Simulation summary

* Rb2BaPt2(CN)8 (space group P4/mmm): r²SCAN mean phonon frequency (Rb) 60 cm-1, mean phonon frequency (Ba) 88 cm-1, mean phonon frequency (Pt) 121 cm-1, mean phonon frequency (C) 733 cm-1, mean phonon frequency (N) 513 cm-1
* tetragonal beryllium hypophosphite (Be(H2PO2)2) (space group P4_12_12, no. 92): r²SCAN and r²SCAN+rVV10 highest polar longitudinal frequency 2483 cm-1
* orthorhombic Ti5B6 (space group Cmmm, no. 65): r²SCAN mean phonon frequency (Ti) 292 cm-1, mean phonon frequency (B) 602 cm-1
* tetragonal InAuTe2 (space group I-42m, no. 121): r²SCAN and r²SCAN+rVV10 highest polar longitudinal frequency 195 cm-1